{"formula": "amorphous InGaZnO4 of low density (5.24 g/cm³)", "case": "O atom (bonded to 2 In, 1 Ga and 1 Zn; 2.78 Å from the defect) at an O vacancy (charge +2; the missing O was bonded to 2 In and 2 Zn; nearest metals Zn at 2.3 Å, Zn at 3.1 Å, In at 3.1 Å and In at 3.2 Å)", "xc": "LAK on r2SCAN geometries", "remark": "such values missed their lab check; a learned potential made the glass", "quadrupole coupling C_Q of ¹⁷O [MHz]": 1.56}
{"formula": "indium gallium oxide (amorphous, 3 In per 1 Ga)", "case": "O atom (bonded to 2 In and 1 Ga at 1.79 to 2.12 Å), no defects, quench #2", "xc": "LAK on r2SCAN geometries", "remark": "such values missed their lab check; a learned potential made the glass", "quadrupole coupling C_Q of ¹⁷O [MHz]": 4.20}